Computed values

Q: What does PBEsol give for a neutral C vacancy in Ta2CN (space group P-6m2) (36-atom cell, from the pure elements)?
A: The formation energy is 1.94 eV.

Q: What does PBEsol give for a neutral As vacancy (site 2 of 4) in InAl3As4 (space group P3m1) (32-atom cell, from the pure elements)?
A: The formation energy is 3.29 eV.

Q: What does MACE-MPA-0 (machine-learned potential) give for a neutral Sc-on-Mn antisite in ScMnAl (space group Imma) (36-atom cell, from the pure elements)?
A: The formation energy is 0.71 eV.

Q: What does r2SCAN give for the neutral oxygen vacancy (V<sub>O</sub>) in a sheet of ReOF<sub>2</sub> (32-atom supercell, referenced to the pure elements) (remark: doubtful)?
A: The formation energy is 4.08 eV.

Task: estimate the PET-MAD-S 1.6 (machine-learned potential) result for the neutral tantalum vacancy (V<sub>Ta</sub>) (site 1 of 3) in Ta<sub>5</sub>Cr (space group Cmmm, No. 65) (24-site supercell, μ_Ta at the Ta-rich limit).
Answer: formation energy 3.89 eV

Task: estimate the PBEsol+D3(BJ) result for neutral antisite iodine on the tellurium sublattice (I<sub>Te</sub>) in K<sub>2</sub>TeBr<sub>4</sub>I<sub>2</sub> (space group C2/m, No. 12) (36-atom supercell, referenced to the pure elements) (remark: doubtful: it includes the strain energy of another functional's geometry).
Answer: formation energy 1.60 eV

Task: estimate the HSE06 result for a neutral Sc-on-Te antisite (site 2 of 2) in Sc6Te3SeS2 (space group C2/m) (36-atom cell, from the pure elements) (remark: doubtful: it includes the strain energy of another functional's geometry).
Answer: formation energy 5.06 eV

Q: What does PBEsol give for neutral antisite phosphorus on the boron sublattice (P<sub>B</sub>) in InBPAs (space group Pmm2, No. 25) (32-atom supercell, referenced to the pure elements)?
A: The formation energy is 0.35 eV.

Task: estimate the mBEEF result for the neutral titanium vacancy (V<sub>Ti</sub>) (site 5 of 5) in Ti<sub>5</sub>Nb<sub>2</sub>C<sub>6</sub>N (space group P1, No. 1) (28-atom supercell, referenced to the pure elements) (remark: doubtful: it includes the strain energy of another functional's geometry).
Answer: formation energy 6.75 eV

Q: What does PBEsol give for a neutral Pd vacancy (site 4 of 5) in NbPd12Sn3 (space group P4/mmm) (32-atom cell, from the pure elements)?
A: The formation energy is 2.00 eV.

Q: What does r2SCAN give for the neutral zirconium vacancy (V<sub>Zr</sub>) in ScZrTiAl (space group P4/nmm, No. 129) (32-atom supercell, referenced to the pure elements)?
A: The formation energy is 2.71 eV.

Task: estimate the HSE06 result for neutral carbon in an interstitial position (C<sub>i</sub>) in VCr<sub>3</sub> (space group Cmcm, No. 63) (32-site supercell, μ_V at the V-rich limit) (remark: doubtful: it includes the strain energy of another functional's geometry).
Answer: formation energy 0.37 eV

Task: estimate the WC result for neutral antisite technetium on the thallium sublattice (Tc<sub>Tl</sub>) in Tl<sub>2</sub>TcCl<sub>6</sub> (space group Fm-3m, No. 225) (36-atom supercell, referenced to the pure elements) (remark: doubtful: it includes the strain energy of another functional's geometry).
Answer: formation energy 6.88 eV

Task: estimate the BLYP result for the neutral hafnium vacancy (V<sub>Hf</sub>) in a sheet of Hf<sub>2</sub>TiTe<sub>6</sub> (27-atom supercell, referenced to the pure elements) (remark: doubtful: it includes the strain energy of another functional's geometry).
Answer: formation energy 4.03 eV

Q: What does SevenNet-0 (machine-learned potential) give for the neutral antimony vacancy (V<sub>Sb</sub>) in LaIrSb (space group P31m, No. 157) (27-atom supercell, referenced to the pure elements)?
A: The formation energy is 2.04 eV.

Task: estimate the PBEsol result for neutral lithium in an interstitial position (Li<sub>i</sub>) in NaTlCdTe<sub>2</sub> (space group C2/m, No. 12) (30-atom supercell, referenced to the pure elements) (remark: doubtful).
Answer: formation energy -0.34 eV

Task: estimate the MACE-MPA-0 (machine-learned potential) result for the neutral lanthanum vacancy (V<sub>La</sub>) in CaLa<sub>2</sub>Zn (space group P4/mmm, No. 123) (32-atom supercell, referenced to the pure elements).
Answer: formation energy 1.40 eV

Q: What does r2SCAN+rVV10 give for the neutral selenium vacancy (V<sub>Se</sub>) (site 2 of 2) in Nb<sub>2</sub>WSe<sub>2</sub>Te<sub>4</sub> (space group P3m1, No. 156) (36-atom supercell, referenced to the pure elements)?
A: The formation energy is 4.11 eV.

Task: estimate the r2SCAN result for neutral antisite tantalum on the molybdenum sublattice (Ta<sub>Mo</sub>) in Ta<sub>2</sub>MoN<sub>3</sub> (space group P-62m, No. 189) (36-atom supercell, referenced to the pure elements).
Answer: formation energy -2.22 eV

Task: estimate the SevenNet-0 (machine-learned potential) result for the neutral oxygen vacancy (V<sub>O</sub>) (site 3 of 4) in sodium orthotitanate (Na<sub>4</sub>TiO<sub>4</sub>) (space group P-1, No. 2) (36-atom supercell, referenced to the pure elements).
Answer: formation energy 5.69 eV

Q: What does BEEF-vdW give for neutral carbon in an interstitial position (C<sub>i</sub>) in La<sub>3</sub>InO<sub>3</sub> (space group C2/m, No. 12) (28-atom supercell, referenced to the pure elements) (remark: doubtful: it includes the strain energy of another functional's geometry)?
A: The formation energy is 1.55 eV.

Q: What does HSE06 give for neutral copper in an interstitial position (Cu<sub>i</sub>) in Si<sub>2</sub>GeSn (space group P1, No. 1) (32-atom supercell, referenced to the pure elements) (remark: doubtful: it includes the strain energy of another functional's geometry)?
A: The formation energy is 1.23 eV.

Q: What does PBEsol give for a neutral As vacancy (site 1 of 6) in GaAl2As3 (space group Pm) (24-atom cell, from the pure elements) (remark: doubtful)?
A: The formation energy is 3.23 eV.

Q: What does TM give for a neutral Nb-on-Mo antisite in NbVMo8Si6 (space group C2) (32-atom cell, from the pure elements) (remark: doubtful: it includes the strain energy of another functional's geometry)?
A: The formation energy is -0.47 eV.